Relaxed structures from a DFT study of an O vacancy near the interface of amorphous SiO2 on β-Ga2O3(-201)

They can include metastable forms and reference structures, such as a clean host or a free molecule. Learned potentials proposed many of the starting structures, and made any amorphous part.

A reaction's end (Ga60HO155Si33, charge +1), relaxed in r2SCAN:
249
Lattice="10.5862 0 0 0.3246 10.5813 0 0 0 27.0751" pbc="T T T"
Ga 4.139 6.884 0.333
Ga 7.809 0.441 0.473
Ga 10.229 2.813 0.676
Ga 1.777 4.73 0.717
O 9.716 1.011 0.8
O 3.521 5.204 0.865
O 5.866 7.331 0.888
O 1.398 2.997 1.143
O 8.991 6.544 1.062
Ga 6.593 9.044 1.111
O 2.036 0.317 1.232
O 2.974 8.039 1.33
O 10.596 8.911 1.254
O 6.902 1.699 1.401
O 6.306 4.527 1.428
O 4.096 2.404 1.48
O 9.072 3.86 1.566
O 5.161 10.117 1.553
O 0.838 5.978 1.686
Ga 4.575 4.117 2.22
Ga 0.135 0.08 2.286
Ga 5.292 1.236 2.349
Ga 7.428 3.276 2.307
Ga 6.607 6.179 2.26
Ga 2.473 2.101 2.444
Ga 3.557 9.595 2.407
Ga 1.551 7.48 2.506
Ga 9.099 8.382 2.476
Ga 9.716 5.425 2.568
O 7.282 8.084 2.9
O 9.48 10.065 3.245
O 0.772 1.51 3.319
O 5.125 5.718 3.348
O 1.68 9.283 3.313
O 2.995 3.679 3.411
O 7.965 5.357 3.432
O 3.475 0.741 3.466
O 5.781 2.919 3.454
O 10.129 7.229 3.496
O 6.362 0.148 3.638
O 8.545 2.283 3.634
O 0.165 4.352 3.74
O 4.546 8.516 3.665
O 2.39 6.483 3.814
Ga 8.018 0.638 4.2
Ga 10.23 2.67 4.237
Ga 6.189 9.083 4.214
Ga 1.87 4.785 4.294
Ga 4.109 6.851 4.314
Ga 1.55 9.415 5.235
Ga 3.416 0.935 5.323
Ga 5.593 3.091 5.276
Ga 7.771 5.224 5.285
Ga 9.974 7.282 5.383
O 3.23 9.826 5.834
O 5.104 1.41 5.867
O 7.295 3.545 5.852
O 9.468 5.606 5.901
O 1.076 7.752 5.867
O 0.054 0.033 6
O 6.58 6.416 6.006
O 8.747 8.502 5.986
O 7.898 0.717 6.06
O 2.255 2.146 6.079
O 10.095 2.8 6.093
O 4.432 4.269 6.076
O 1.682 4.906 6.134
O 3.867 7.026 6.133
O 6.035 9.165 6.051
Ga 6.102 0.359 7.123
Ga 0.704 1.55 7.101
Ga 8.302 2.462 7.094
Ga 2.902 3.662 7.146
Ga 10.511 4.529 7.146
Ga 5.065 5.787 7.127
Ga 2.101 6.659 7.126
Ga 7.204 7.925 7.093
Ga 4.244 8.797 7.125
Ga 9.397 10.037 7.052
O 9.507 1.209 8.093
O 3.287 5.406 8.14
O 0.534 6.083 8.135
O 5.466 7.551 8.095
O 2.702 8.198 8.127
O 7.623 9.673 8.074
O 4.863 10.353 8.104
O 6.781 1.873 8.171
O 1.111 3.304 8.176
O 8.954 3.937 8.192
O 10.426 8.942 8.243
O 1.718 0.475 8.317
O 6.113 4.709 8.316
O 8.258 6.81 8.278
O 3.934 2.6 8.377
Ga 9.939 7.281 8.85
Ga 7.783 5.151 8.924
Ga 1.523 9.385 8.873
Ga 3.39 0.934 8.987
Ga 5.607 3.059 8.983
Ga 9.352 1.339 9.941
Ga 3.136 5.524 10
Ga 5.276 7.675 9.964
Ga 7.431 9.822 9.951
Ga 0.96 3.421 10.059
O 7.002 8.092 10.403
O 9.157 10.241 10.403
O 4.836 5.967 10.47
O 0.422 1.762 10.587
O 2.644 3.872 10.622
O 9.82 7.309 10.696
O 4.185 8.925 10.676
O 1.318 9.424 10.702
O 5.976 0.374 10.808
O 3.153 1.142 10.796
O 5.622 3.241 10.834
O 7.665 5.204 10.793
O 2.025 6.772 10.761
O 10.361 4.576 10.936
O 8.321 2.289 11.27
Ga 7.979 7.044 11.621
Ga 10.222 9.174 11.618
Ga 0.497 6.181 11.702
Ga 2.697 8.37 11.745
Ga 5.747 4.926 11.816
Ga 1.492 0.697 11.917
Ga 6.427 1.839 11.98
Ga 3.551 2.8 12.026
Ga 8.774 4.139 11.998
Ga 4.667 10.453 11.958
O 8.65 8.653 12.476
O 6.373 6.481 12.638
O 10.383 0.166 12.655
O 2.944 10 12.698
O 4.766 1.586 12.794
O 4.205 4.421 12.846
O 0.699 7.861 12.834
Ga 9.127 1.41 12.937
O 1.933 2.306 12.937
O 1.427 5.155 13.019
O 8.973 5.952 12.957
O 3.659 7.282 12.992
O 6.981 3.694 13.173
O 5.704 9.378 13.18
O 7.48 0.751 13.351
O 9.69 3.104 13.36
Ga 3.101 5.689 13.598
Ga 7.48 9.518 13.552
Ga 0.848 3.539 13.748
Ga 5.384 7.644 13.721
Si 8.409 6.579 14.432
Si 0.555 7.887 14.467
O 7.378 7.854 14.544
Si 6.983 3.872 14.831
O 0.859 9.386 14.951
O 1.668 6.867 15.061
O 9.776 7.227 15.056
O 7.787 5.259 15.174
O 4.799 7.262 15.401
O 7.655 2.558 15.525
O 5.491 3.967 15.5
O 0.739 4.194 15.46
O 9.225 0.38 15.629
O 3.143 5.154 15.647
Si 1.507 5.503 15.951
Si 0.465 10.447 16.094
O 1.108 1.165 16.28
Si 8.074 1.267 16.392
O 3.218 2.784 16.423
Si 4.169 4.084 16.401
Si 4.81 8.05 16.765
O 6.807 0.373 16.886
O 3.862 9.392 16.859
O 6.332 8.504 17.164
Si 2.077 2.022 17.285
O 0.964 5.953 17.381
O 0.503 9.573 17.446
O 8.857 1.699 17.734
O 4.467 4.566 17.928
O 4.204 7.143 17.988
Si 6.701 9.825 18.002
O 2.946 1.069 18.233
O 8.071 4.143 18.159
O 1.25 2.983 18.307
Si 3.768 10.134 18.308
O 9.12 6.444 18.65
Si 10.742 6.287 18.741
Si 4.849 5.91 18.788
O 6.45 6.14 18.769
O 5.325 10.179 18.844
Si 8.41 2.735 18.867
Si 0.978 9.216 18.947
O 7.952 9.562 19.018
Si 7.879 5.483 19.05
O 2.564 9.446 19.18
O 0.714 7.672 19.312
O 7.034 2.238 19.591
Si 0.583 3.466 19.711
O 0.489 5.078 19.745
O 10.528 10.103 19.85
O 9.679 2.843 19.861
Si 8.971 9.831 20.247
O 4.309 5.896 20.319
O 7.887 5.014 20.605
O 1.387 3.074 21.039
O 8.107 0.49 21.113
Si 6.948 1.601 21.087
O 9.04 8.592 21.318
O 5.515 0.911 21.39
O 3.314 10.305 21.754
Si 4.394 5.597 21.921
Si 7.318 4.408 21.992
O 7.379 2.787 22.105
Si 4.126 0.846 22.216
O 3.524 2.322 22.188
O 5.748 4.742 22.169
Si 2.318 3.367 22.317
O 3.025 4.818 22.329
O 0.846 8.836 22.529
Si 9.795 8.747 22.733
Si 2.151 9.799 22.824
O 4.519 6.876 22.918
O 8.303 5.048 23.111
O 1.184 0.602 23.337
O 9.303 10.131 23.479
O 1.439 3.132 23.696
O 9.226 7.554 23.72
O 4.452 0.545 23.777
O 3.01 9.154 24.029
Si 8.245 6.268 24.158
O 6.704 6.621 24.338
Si 0.995 1.758 24.423
Si 5.192 7.182 24.388
O 5.517 8.774 24.6
Si 4.347 9.857 24.662
Si 8.961 0.338 24.876
O 10.02 1.566 24.906
H 9.305 8.637 25.204
O 8.77 5.836 25.604
O 4.243 6.722 25.595
O 7.686 0.735 25.705
O 1.824 1.529 25.807
O 9.657 9.358 25.79
O 1.517 9.615 26.242
O 4.003 10.312 26.179
O 0.3 7.183 26.329
Si 2.225 0.216 26.686
O 0.14 4.592 26.718
Si 0.329 8.716 26.749
Si 9.827 5.99 26.802

A reaction's end (Ga60HO155Si33, charge +1), relaxed in r2SCAN:
249
Lattice="10.5862 0 0 0.3246 10.5813 0 0 0 27.0751" pbc="T T T"
Ga 7.739 0.46 0.24
Ga 4.142 6.888 0.306
Ga 10.233 2.837 0.651
Ga 1.755 4.772 0.693
O 9.703 1.059 0.838
O 3.503 5.224 0.872
O 5.86 7.331 0.887
Ga 6.587 9.049 1.037
O 1.399 3.036 1.138
O 8.969 6.585 1.076
O 2.039 0.327 1.202
O 10.608 8.924 1.254
O 6.944 1.653 1.392
O 6.303 4.533 1.421
O 3.01 8.041 1.36
O 4.11 2.422 1.467
O 5.176 10.126 1.539
O 9.072 3.883 1.557
O 0.823 5.996 1.705
Ga 0.271 0.087 2.172
Ga 4.57 4.137 2.204
Ga 5.298 1.241 2.322
Ga 7.43 3.271 2.262
Ga 6.601 6.187 2.259
Ga 9.093 8.225 2.283
H 8.588 0.083 2.381
Ga 2.485 2.128 2.423
Ga 3.592 9.592 2.401
Ga 1.55 7.508 2.487
Ga 9.731 5.404 2.579
O 7.299 8.092 2.875
O 9.348 10.173 3.107
O 0.79 1.502 3.302
O 1.662 9.31 3.309
O 3.483 0.751 3.445
O 5.808 2.906 3.442
O 3.013 3.687 3.417
O 7.976 5.38 3.428
O 5.129 5.717 3.354
O 10.125 7.279 3.491
O 6.354 0.155 3.643
O 8.557 2.3 3.628
O 0.178 4.341 3.744
O 4.57 8.527 3.672
O 2.386 6.505 3.808
Ga 10.257 2.651 4.236
Ga 6.227 9.066 4.208
Ga 7.895 0.778 4.322
Ga 1.881 4.802 4.285
Ga 4.108 6.864 4.304
Ga 1.545 9.436 5.237
Ga 3.421 0.951 5.305
Ga 5.583 3.118 5.263
Ga 7.773 5.236 5.28
Ga 9.961 7.315 5.371
O 7.295 3.551 5.844
O 3.228 9.845 5.823
O 5.11 1.429 5.861
O 9.471 5.63 5.886
O 1.068 7.773 5.861
O 0.026 0.051 5.982
O 6.582 6.433 6
O 8.743 8.544 5.98
O 6.04 9.184 6.047
O 7.877 0.751 6.129
O 2.252 2.156 6.067
O 10.089 2.809 6.09
O 4.427 4.289 6.067
O 1.683 4.922 6.125
O 3.865 7.042 6.124
Ga 0.698 1.569 7.1
Ga 8.292 2.498 7.136
Ga 2.896 3.676 7.14
Ga 10.513 4.551 7.133
Ga 5.062 5.807 7.123
Ga 2.099 6.676 7.119
Ga 7.2 7.946 7.093
Ga 4.243 8.811 7.112
Ga 9.396 10.05 7.084
Ga 6.082 0.385 7.16
O 9.503 1.228 8.106
O 3.285 5.42 8.134
O 0.535 6.098 8.127
O 5.464 7.567 8.091
O 2.702 8.214 8.117
O 7.616 9.69 8.087
O 4.847 10.368 8.103
O 6.768 1.901 8.195
O 1.107 3.317 8.168
O 8.955 3.973 8.187
O 10.433 8.95 8.244
O 1.71 0.485 8.306
O 6.113 4.726 8.308
O 8.261 6.83 8.268
O 3.929 2.614 8.368
Ga 7.776 5.179 8.928
Ga 9.941 7.289 8.854
Ga 1.528 9.395 8.88
Ga 3.376 0.953 8.988
Ga 5.59 3.088 8.997
Ga 9.355 1.344 9.962
Ga 3.132 5.536 9.998
Ga 5.272 7.684 9.964
Ga 7.432 9.825 9.971
Ga 0.96 3.432 10.056
O 7.001 8.092 10.399
O 9.164 10.24 10.398
O 4.835 5.973 10.464
O 0.431 1.77 10.582
O 2.645 3.88 10.613
O 9.818 7.314 10.696
O 4.182 8.934 10.674
O 1.319 9.433 10.705
O 5.976 0.383 10.814
O 3.153 1.152 10.794
O 5.61 3.255 10.842
O 7.663 5.213 10.792
O 2.019 6.785 10.752
O 10.357 4.583 10.932
O 8.318 2.295 11.276
Ga 7.975 7.05 11.627
Ga 10.223 9.179 11.625
Ga 0.498 6.186 11.702
Ga 2.697 8.377 11.748
Ga 5.735 4.937 11.827
Ga 1.492 0.708 11.921
Ga 6.427 1.851 11.988
Ga 3.549 2.816 12.032
Ga 8.771 4.144 11.999
Ga 4.668 10.463 11.962
O 8.643 8.664 12.471
O 6.368 6.492 12.634
O 10.381 0.177 12.651
O 2.944 10.01 12.697
O 4.763 1.596 12.795
O 0.697 7.865 12.832
O 1.932 2.315 12.934
O 4.194 4.437 12.853
Ga 9.125 1.414 12.969
O 1.429 5.159 13.012
O 8.97 5.956 12.956
O 3.655 7.288 12.99
O 6.975 3.7 13.171
O 5.703 9.383 13.18
O 7.474 0.752 13.351
O 9.689 3.112 13.36
Ga 3.092 5.704 13.625
Ga 7.478 9.52 13.563
Ga 0.848 3.547 13.749
Ga 5.38 7.65 13.724
Si 8.41 6.579 14.437
Si 0.556 7.887 14.469
O 7.38 7.855 14.542
Si 6.977 3.873 14.833
O 0.864 9.386 14.945
O 1.668 6.86 15.054
O 9.777 7.228 15.055
O 7.788 5.257 15.172
O 4.804 7.245 15.397
O 7.646 2.551 15.513
O 5.486 3.974 15.497
O 0.734 4.197 15.457
O 9.234 0.391 15.601
O 3.137 5.157 15.659
Si 1.499 5.502 15.962
Si 0.468 10.449 16.089
O 1.118 1.161 16.268
Si 8.08 1.263 16.384
O 3.219 2.783 16.413
Si 4.168 4.084 16.408
Si 4.822 8.034 16.765
O 3.872 9.375 16.843
O 6.829 0.351 16.876
O 6.346 8.485 17.155
Si 2.085 2.015 17.279
O 0.937 5.957 17.377
O 0.493 9.574 17.438
O 8.877 1.711 17.707
O 4.47 4.559 17.933
O 4.213 7.13 17.986
Si 6.719 9.804 18
O 2.966 1.059 18.214
O 8.044 4.13 18.184
O 1.255 2.972 18.298
Si 3.777 10.121 18.293
O 9.11 6.419 18.687
Si 4.843 5.9 18.806
O 6.444 6.13 18.813
Si 10.732 6.28 18.756
O 5.334 10.158 18.825
Si 8.41 2.714 18.864
Si 0.973 9.216 18.942
O 7.967 9.545 19.015
Si 7.868 5.46 19.097
O 2.563 9.44 19.155
O 0.711 7.671 19.3
O 7.046 2.171 19.567
Si 0.586 3.451 19.706
O 0.506 5.064 19.741
O 10.53 10.106 19.843
O 9.681 2.831 19.852
O 4.276 5.883 20.323
Si 8.981 9.796 20.263
O 7.878 4.979 20.645
O 1.391 3.046 21.025
O 8.089 0.439 21.133
Si 6.927 1.542 21.066
O 5.482 0.863 21.328
O 9.076 8.541 21.295
O 3.307 10.265 21.736
Si 4.369 5.578 21.928
Si 7.282 4.346 22.017
O 7.317 2.729 22.087
Si 4.113 0.811 22.185
O 3.516 2.291 22.176
O 5.716 4.715 22.167
Si 2.309 3.334 22.314
O 3.005 4.79 22.337
O 0.875 8.764 22.51
Si 9.819 8.633 22.737
Si 2.146 9.754 22.81
O 4.494 6.865 22.916
O 8.25 4.907 23.18
O 1.174 0.559 23.31
O 9.314 9.992 23.489
O 9.312 7.336 23.575
O 4.478 0.518 23.738
O 1.416 3.092 23.679
O 3.022 9.146 24.027
Si 8.254 6.215 24.126
O 6.721 6.644 24.249
Si 0.921 1.717 24.38
Si 5.206 7.171 24.368
O 5.509 8.758 24.639
Si 4.355 9.857 24.646
O 9.945 1.549 24.807
Si 8.938 0.247 24.861
O 7.591 0.806 25.532
O 8.684 5.813 25.626
O 4.279 6.672 25.585
O 1.723 1.488 25.793
O 9.637 9.647 25.975
O 4.012 10.365 26.153
O 10.784 7.254 26.308
O 1.591 9.501 26.271
Si 2.203 0.186 26.638
O 10.708 4.652 26.719
Si 10.808 8.812 26.674
Si 9.781 6.041 26.758

A reaction's end (Ga60HO155Si33, charge +1), relaxed in r2SCAN:
249
Lattice="10.5862 0 0 0.3246 10.5813 0 0 0 27.0751" pbc="T T T"
Ga 7.862 0.3 0.208
Ga 4.139 6.916 0.267
Ga 10.204 2.853 0.667
Ga 1.73 4.792 0.671
O 9.679 1.069 0.848
O 3.487 5.248 0.827
O 5.854 7.391 0.846
O 1.392 3.046 1.101
O 8.931 6.57 1.102
Ga 6.576 9.097 1.052
O 2.046 0.342 1.218
O 3.028 8.068 1.327
O 10.608 8.91 1.288
O 7.067 1.664 1.446
O 6.289 4.584 1.41
O 4.15 2.44 1.476
O 9.076 3.895 1.611
O 5.19 10.185 1.573
O 0.834 6.029 1.694
H 7.745 1.397 2.096
Ga 4.542 4.189 2.173
Ga 6.59 6.264 2.218
Ga 0.128 0.099 2.264
Ga 5.272 1.276 2.436
Ga 2.472 2.137 2.386
Ga 1.58 7.536 2.449
Ga 3.566 9.636 2.38
Ga 7.434 3.518 2.459
Ga 9.108 8.385 2.465
Ga 9.738 5.466 2.573
O 7.276 8.11 2.878
O 0.787 1.533 3.298
O 5.112 5.776 3.31
O 1.694 9.312 3.307
O 9.485 10.069 3.264
O 2.993 3.72 3.369
O 7.92 5.294 3.438
O 3.5 0.799 3.459
O 5.819 2.95 3.457
O 10.066 7.216 3.525
O 6.409 0.183 3.649
O 8.548 2.249 3.624
O 0.164 4.37 3.745
O 4.547 8.57 3.662
O 2.377 6.532 3.798
Ga 10.243 2.679 4.225
Ga 6.196 9.114 4.203
Ga 8.069 0.606 4.293
Ga 1.873 4.825 4.272
Ga 4.097 6.9 4.294
Ga 1.541 9.436 5.224
Ga 3.408 0.96 5.323
Ga 5.598 3.105 5.293
Ga 7.768 5.24 5.316
Ga 9.963 7.307 5.4
O 3.221 9.851 5.826
O 5.106 1.421 5.858
O 7.305 3.548 5.851
O 9.464 5.624 5.905
O 1.069 7.777 5.866
O 0.039 0.052 5.997
O 6.578 6.44 6.004
O 8.743 8.535 6
O 6.037 9.19 6.045
O 7.896 0.733 6.113
O 2.249 2.169 6.072
O 10.09 2.812 6.086
O 4.433 4.289 6.065
O 1.686 4.929 6.118
O 3.867 7.05 6.119
Ga 6.094 0.378 7.143
Ga 0.701 1.568 7.101
Ga 8.304 2.481 7.122
Ga 2.897 3.685 7.139
Ga 10.514 4.545 7.14
Ga 5.059 5.812 7.123
Ga 2.099 6.68 7.117
Ga 7.199 7.95 7.101
Ga 4.24 8.818 7.115
Ga 9.4 10.051 7.094
O 9.51 1.227 8.11
O 3.287 5.425 8.131
O 0.536 6.098 8.126
O 5.463 7.572 8.09
O 2.703 8.215 8.119
O 7.615 9.688 8.091
O 4.853 10.373 8.099
O 6.771 1.897 8.179
O 1.11 3.321 8.169
O 8.955 3.961 8.191
O 1.716 0.489 8.311
O 6.114 4.727 8.304
O 8.26 6.826 8.275
O 10.434 8.949 8.253
O 3.932 2.618 8.365
Ga 7.779 5.171 8.929
Ga 9.941 7.287 8.858
Ga 1.531 9.398 8.881
Ga 3.384 0.956 8.988
Ga 5.598 3.084 8.99
Ga 9.357 1.346 9.964
Ga 3.134 5.538 9.998
Ga 5.274 7.686 9.965
Ga 7.432 9.828 9.973
Ga 0.96 3.433 10.058
O 7.002 8.094 10.402
O 9.165 10.243 10.4
O 4.837 5.975 10.46
O 0.433 1.772 10.584
O 2.647 3.882 10.611
O 9.819 7.314 10.7
O 4.183 8.936 10.675
O 1.321 9.434 10.707
O 5.976 0.386 10.815
O 3.156 1.155 10.795
O 5.616 3.254 10.836
O 7.663 5.211 10.793
O 2.021 6.786 10.753
O 10.358 4.584 10.934
O 8.32 2.296 11.277
Ga 7.977 7.05 11.628
Ga 10.225 9.18 11.627
Ga 0.5 6.187 11.704
Ga 2.699 8.379 11.75
Ga 5.738 4.937 11.821
Ga 1.494 0.709 11.921
Ga 6.429 1.853 11.989
Ga 3.551 2.816 12.03
Ga 8.772 4.144 12.001
Ga 4.67 10.465 11.963
O 8.645 8.663 12.473
O 6.369 6.491 12.634
O 10.383 0.178 12.653
O 2.947 10.011 12.698
O 4.766 1.599 12.796
O 4.198 4.438 12.847
O 0.697 7.865 12.835
O 1.934 2.316 12.934
Ga 9.126 1.414 12.969
O 1.431 5.159 13.013
O 8.97 5.955 12.958
O 3.656 7.288 12.992
O 6.977 3.696 13.17
O 5.705 9.383 13.181
O 7.476 0.752 13.351
O 9.691 3.111 13.361
Ga 3.096 5.702 13.622
Ga 7.48 9.52 13.564
Ga 0.85 3.547 13.749
Ga 5.382 7.65 13.724
Si 8.409 6.577 14.438
Si 0.556 7.885 14.471
O 7.381 7.854 14.543
Si 6.977 3.869 14.833
O 0.861 9.384 14.948
O 1.669 6.861 15.057
O 9.777 7.224 15.057
O 7.785 5.255 15.173
O 4.808 7.248 15.399
O 7.645 2.548 15.516
O 5.484 3.967 15.491
O 0.733 4.197 15.457
O 9.229 0.386 15.606
O 3.138 5.154 15.654
Si 1.5 5.501 15.961
Si 0.464 10.447 16.092
O 1.112 1.159 16.27
Si 8.077 1.261 16.388
O 3.213 2.78 16.414
Si 4.167 4.079 16.403
Si 4.824 8.035 16.768
O 3.873 9.375 16.849
O 6.825 0.351 16.885
O 6.346 8.486 17.167
Si 2.08 2.013 17.282
O 0.941 5.953 17.379
O 0.49 9.573 17.441
O 8.875 1.707 17.712
O 4.473 4.554 17.926
O 4.211 7.126 17.983
Si 6.716 9.807 18.012
O 2.959 1.057 18.218
O 8.027 4.117 18.193
O 1.25 2.969 18.301
Si 3.774 10.12 18.298
O 9.107 6.406 18.682
Si 4.842 5.894 18.8
O 6.442 6.127 18.815
Si 10.73 6.274 18.754
O 5.329 10.161 18.834
Si 8.403 2.704 18.873
Si 0.971 9.212 18.944
O 7.961 9.552 19.033
Si 7.864 5.453 19.099
O 2.561 9.436 19.159
O 0.703 7.667 19.3
O 7.045 2.148 19.581
Si 0.58 3.449 19.709
O 0.503 5.061 19.743
O 10.53 10.101 19.849
O 9.676 2.829 19.856
O 4.269 5.869 20.314
Si 8.984 9.794 20.276
O 7.877 4.975 20.649
O 1.379 3.046 21.031
Si 6.934 1.528 21.085
O 8.107 0.436 21.159
O 9.078 8.536 21.305
O 5.501 0.831 21.366
O 3.322 10.247 21.743
Si 4.367 5.577 21.918
Si 7.28 4.344 22.021
O 3.525 2.287 22.129
O 7.312 2.726 22.097
Si 4.114 0.806 22.194
O 5.715 4.718 22.168
Si 2.318 3.327 22.306
O 3.009 4.785 22.336
O 0.887 8.748 22.498
Si 9.835 8.612 22.739
Si 2.151 9.743 22.807
O 4.487 6.878 22.887
O 8.25 4.896 23.187
O 1.171 0.551 23.291
O 9.342 9.963 23.518
O 9.336 7.313 23.573
O 1.447 3.077 23.682
O 4.427 0.55 23.767
O 3.007 9.143 24.041
Si 8.253 6.213 24.119
O 6.727 6.674 24.192
Si 5.211 7.192 24.33
Si 0.943 1.702 24.375
O 5.51 8.78 24.598
Si 4.339 9.861 24.656
O 9.963 1.55 24.799
Si 8.946 0.263 24.855
O 7.603 0.816 25.541
O 8.635 5.824 25.634
O 4.295 6.687 25.552
O 1.744 1.46 25.783
O 9.613 9.687 26.039
O 4.004 10.319 26.179
O 10.724 7.264 26.313
O 1.564 9.498 26.288
Si 2.197 0.17 26.66
O 10.659 4.664 26.733
Si 10.788 8.809 26.716
Si 9.721 6.051 26.78
